DFT results

- Ga2AlBAs4 (No. 156), uniaxial strain ε = -1.5% along [1-100]: GGA-PBEsol elastic strain energy 1.612 meV/atom, uniaxial stress (+ tensile, − compressive) -1.764 GPa